Calculated properties

r2SCAN meta-GGA predicts that an O atom (bonded to 2 In and 1 Ga; 2.98 Å from the defect) at an O vacancy holding one H (charge -1; as H on metal; the missing O was bonded to 3 In; nearest metals In at 2.1 Å, In at 2.1 Å, In at 3.1 Å, In at 3.6 Å and Ga at 3.7 Å) in a-InGaZnO (In:Ga:Zn = 10:1:1) (remark: such values missed their lab check; a learned potential made the glass; it may ionize in a larger cell; metals trap two of the electrons, and in HSE06 such forms are almost never as stable as charge +1; includes a lasting rearrangement of the glass) has a quadrupole coupling C_Q of ¹⁷O of 4.60 MHz and a field-gradient asymmetry η of 0.57.
r2SCAN meta-GGA gives an O atom (bonded to 2 In and 1 Ga; 3.37 Å from the defect) at interstitial H (charge -1; as H on metal; nearest metals Zn at 1.6 Å, In at 1.8 Å, Zn at 3.0 Å, Ga at 3.2 Å and In at 3.3 Å) in a-InGaZnO₄ (cooling rate 270 K/ps) (remark: such values missed their lab check; a learned potential made the glass; usually not the lowest form at this charge; includes a lasting rearrangement of the glass) a quadrupole coupling C_Q of ¹⁷O of 5.89 MHz and a field-gradient asymmetry η of 0.29.
HSE06 on r²SCAN geometries predicts that an O atom (bonded to 3 In and 1 Zn at 2.00 to 2.22 Å) in a-InGaZnO (In:Ga:Zn = 2:2:1) (defect-free, melt-quenched sample 7) (remark: such values missed their lab check; a learned potential made the glass) has a quadrupole coupling C_Q of ¹⁷O of -1.95 MHz.
r²SCAN with semicore states predicts that an O atom (bonded to 1 In, 1 Ga and 1 Zn at 1.79 to 2.12 Å) in a-InGaZnO (In:Ga:Zn = 2:3:1) (defect-free, melt-quenched sample 1) (remark: such values missed their lab check; a learned potential made the glass) has a quadrupole coupling C_Q of ¹⁷O of -5.32 MHz.
HSE06 on r²SCAN geometries gives an O atom (bonded to 4 Zn; 3.07 Å from the defect) at an O vacancy holding one H (charge +1; as H on metal; the missing O was bonded to 1 In and 3 Zn; nearest metals In at 2.0 Å, Zn at 2.1 Å, Zn at 2.2 Å, Zn at 2.7 Å and Zn at 3.2 Å) in a-InGaZnO (In:Ga:Zn = 3:1:1) (remark: such values missed their lab check; a learned potential made the glass; the sign means little, as η is near 1) a quadrupole coupling C_Q of ¹⁷O of -0.88 MHz.
r²SCAN with semicore states predicts that an O atom (bonded to 2 Ga and 1 Zn at 1.85 to 2.00 Å) in gallium zinc oxide (amorphous, 5 Ga per 1 Zn) (defect-free, melt-quenched sample 1) (remark: such values missed their lab check; a learned potential made the glass) has a quadrupole coupling C_Q of ¹⁷O of 5.28 MHz.
HSE06 on r²SCAN geometries predicts that an O atom (bonded to 1 In, 1 Ga and 1 Zn; 3.44 Å from the defect) at interstitial H (charge -1; as H on metal; nearest metals Zn at 1.7 Å, Zn at 1.8 Å, Zn at 1.9 Å, In at 3.3 Å and In at 3.3 Å) in a-InGaZnO (In:Ga:Zn = 5:1:3) (remark: such values missed their lab check; a learned potential made the glass; usually not the lowest form at this charge) has a quadrupole coupling C_Q of ¹⁷O of 4.96 MHz.
r2SCAN meta-GGA gives an O atom (bonded to 1 In and 2 Zn; 3.16 Å from the defect) at interstitial H (charge -1; as a hydroxyl; nearest metals Zn at 2.5 Å, In at 2.6 Å, In at 2.6 Å, Ga at 2.7 Å and Zn at 2.9 Å) in amorphous In-Ga-Zn oxide (In:Ga:Zn = 5:1:6) (remark: such values missed their lab check; a learned potential made the glass; it may ionize in a larger cell; metals trap two of the electrons, and in HSE06 such forms are almost never as stable as charge +1) a quadrupole coupling C_Q of ¹⁷O of 5.29 MHz and a field-gradient asymmetry η of 0.13.
LAK on r²SCAN geometries predicts that an O atom (bonded to 4 Ga at 1.87 to 2.32 Å) in amorphous Ga2O3 (defect-free, quenched sample 4) (remark: such values missed their lab check; a learned potential made the glass) has a quadrupole coupling C_Q of ¹⁷O of 3.54 MHz.
LAK on r²SCAN geometries gives an O atom (bonded to 1 In, 2 Ga and 1 Zn at 1.86 to 2.39 Å) in a-InGaZnO (In:Ga:Zn = 1:1:2) (defect-free, melt-quenched sample 1) (remark: such values missed their lab check; a learned potential made the glass) a quadrupole coupling C_Q of ¹⁷O of -2.51 MHz.
HSE06 on r²SCAN geometries predicts that an O atom (bonded to 1 Ga and 3 Zn; 3.78 Å from the defect) at interstitial H (charge +1; as a hydroxyl; nearest metals Zn at 2.3 Å, Zn at 2.4 Å, Zn at 2.5 Å, Zn at 2.7 Å and Zn at 3.0 Å) in amorphous Ga-Zn oxide (Ga:Zn = 1:5) (remark: such values missed their lab check; a learned potential made the glass) has a quadrupole coupling C_Q of ¹⁷O of -1.42 MHz.
r2SCAN meta-GGA predicts that an O atom (bonded to 3 In; 3.58 Å from the defect) at an O vacancy holding one H (charge +1; as H on metal; the missing O was bonded to 3 In and 1 Zn; nearest metals In at 1.9 Å, In at 2.2 Å, In at 2.3 Å, Ga at 3.5 Å and Zn at 3.5 Å) in a-InGaZnO (In:Ga:Zn = 2:1:1) (remark: such values missed their lab check; a learned potential made the glass; includes a lasting rearrangement of the glass) has a quadrupole coupling C_Q of ¹⁷O of 3.47 MHz and a field-gradient asymmetry η of 0.30.
r2SCAN meta-GGA gives an O atom (bonded to 1 In and 3 Zn at 1.90 to 2.09 Å) in indium zinc oxide (amorphous, 1 In per 1 Zn) (defect-free, melt-quenched sample 2) (remark: such values missed their lab check; a learned potential made the glass) a quadrupole coupling C_Q of ¹⁷O of -2.16 MHz and a field-gradient asymmetry η of 0.75.
r2SCAN meta-GGA gives an O atom (bonded to 1 In and 3 Zn; 3.69 Å from the defect) at interstitial H (charge -1; as a hydroxyl; nearest metals Zn at 2.3 Å, Zn at 2.4 Å, In at 2.5 Å, In at 2.7 Å and In at 3.3 Å) in a-InGaZnO (In:Ga:Zn = 2:1:2) (remark: such values missed their lab check; a learned potential made the glass; metals trap two of the electrons, and in HSE06 such forms are almost never as stable as charge +1; includes a lasting rearrangement of the glass) a quadrupole coupling C_Q of ¹⁷O of -1.89 MHz and a field-gradient asymmetry η of 0.56.
HSE06 on r²SCAN geometries predicts that an O atom (bonded to 1 Ga and 2 Zn at 1.82 to 1.92 Å) in a-InGaZnO (In:Ga:Zn = 1:1:4) (defect-free, melt-quenched sample 4) (remark: such values missed their lab check; a learned potential made the glass) has a quadrupole coupling C_Q of ¹⁷O of 5.45 MHz.
r2SCAN meta-GGA gives an O atom (bonded to 1 In, 1 Ga and 1 Zn; 3.66 Å from the defect) at interstitial H (charge +1; as a hydroxyl; nearest metals Ga at 2.4 Å, In at 2.6 Å, In at 2.6 Å, Zn at 2.7 Å and Zn at 2.9 Å) in a-InGaZnO (In:Ga:Zn = 1:3:6) (remark: such values missed their lab check; a learned potential made the glass) a quadrupole coupling C_Q of ¹⁷O of 3.54 MHz and a field-gradient asymmetry η of 0.74.
HSE06 on r²SCAN geometries predicts that an O atom (bonded to 4 In; 2.63 Å from the defect) at an O vacancy (charge +2; the missing O was bonded to 4 In; nearest metals In at 2.0 Å, In at 2.4 Å, In at 2.5 Å, In at 2.7 Å and In at 3.2 Å) in amorphous form of In₂O₃ (remark: such values missed their lab check; a learned potential made the glass; includes a lasting rearrangement of the glass) has a quadrupole coupling C_Q of ¹⁷O of 2.07 MHz.
LAK on r²SCAN geometries gives an O atom (bonded to 2 In and 1 Ga; to 3 In and 1 Ga without the defect; 2.30 Å from the defect) at interstitial H (charge -1; as H on metal; nearest metals In at 1.8 Å, In at 2.0 Å, In at 2.9 Å, In at 3.0 Å and Ga at 3.0 Å) in a-InGaZnO (In:Ga:Zn = 4:1:1) (remark: such values missed their lab check; a learned potential made the glass; usually not the lowest form at this charge) a quadrupole coupling C_Q of ¹⁷O of 5.34 MHz.
LAK on r²SCAN geometries gives an O atom (bonded to 2 In, 1 Ga and 1 Zn; 2.76 Å from the defect) at interstitial H (charge -1; as H on metal; nearest metals In at 1.7 Å, Ga at 2.6 Å, Zn at 2.7 Å, Ga at 2.8 Å and Zn at 3.1 Å) in a-InGaZnO (In:Ga:Zn = 2:1:3) (remark: such values missed their lab check; a learned potential made the glass; usually not the lowest form at this charge; includes a lasting rearrangement of the glass) a quadrupole coupling C_Q of ¹⁷O of 1.60 MHz.
r2SCAN meta-GGA predicts that an O atom (bonded to 4 Zn; 2.71 Å from the defect) at an O vacancy (charge 0; the missing O was bonded to 2 In and 1 Zn; nearest metals Zn at 1.6 Å, In at 1.9 Å, In at 2.3 Å, Zn at 2.7 Å and Zn at 3.1 Å) in indium zinc oxide (amorphous, 1 In per 3 Zn) (remark: such values missed their lab check; a learned potential made the glass; it may ionize in a larger cell) has a quadrupole coupling C_Q of ¹⁷O of 3.13 MHz and a field-gradient asymmetry η of 0.60.
HSE06 on r²SCAN geometries gives an O atom (bonded to 3 In and 1 Ga; 3.58 Å from the defect) at interstitial H (charge +1; as a hydroxyl; nearest metals In at 2.8 Å, Ga at 2.9 Å, In at 2.9 Å, In at 3.1 Å and In at 3.1 Å) in amorphous In-Ga oxide (In:Ga = 3:1) (remark: such values missed their lab check; a learned potential made the glass; includes a lasting rearrangement of the glass) a quadrupole coupling C_Q of ¹⁷O of -2.56 MHz.
r2SCAN meta-GGA gives an O atom (of a hydroxyl; neighbours Ga at 1.97 Å (which has 6 O), In at 2.21 Å (5 O), In at 2.63 Å (5 O); H at 0.992 Å; 0.99 Å from the defect) at interstitial H (charge -1; as a hydroxyl; nearest metals Ga at 2.4 Å, Ga at 2.4 Å, In at 2.5 Å, In at 2.6 Å and Ga at 3.0 Å) in amorphous In-Ga oxide (In:Ga = 1:5) (remark: such values missed their lab check; a learned potential made the glass; metals trap two of the electrons, and in HSE06 such forms are almost never as stable as charge +1) a quadrupole coupling C_Q of ¹⁷O of -3.97 MHz and a field-gradient asymmetry η of 0.48.
LAK on r²SCAN geometries gives an O atom (bonded to 1 In and 2 Ga; to 1 In and 3 Ga without the defect; 1.79 Å from the defect) at an O vacancy (charge +2; the missing O was bonded to 2 In and 1 Ga; nearest metals Ga at 2.4 Å, In at 2.6 Å, Ga at 3.2 Å, In at 3.3 Å and Zn at 3.4 Å) in a-InGaZnO (In:Ga:Zn = 3:1:2) (remark: such values missed their lab check; a learned potential made the glass) a quadrupole coupling C_Q of ¹⁷O of 3.72 MHz.
LAK on r²SCAN geometries gives an O atom (bonded to 1 In, 1 Ga and 2 Zn; 3.14 Å from the defect) at an O vacancy (charge 0; the missing O was bonded to 2 In and 2 Ga; nearest metals Ga at 1.5 Å, Ga at 1.9 Å, In at 2.4 Å, In at 2.5 Å and Zn at 3.5 Å) in a-InGaZnO (In:Ga:Zn = 4:2:3) (remark: such values missed their lab check; a learned potential made the glass; it may ionize in a larger cell) a quadrupole coupling C_Q of ¹⁷O of 3.81 MHz.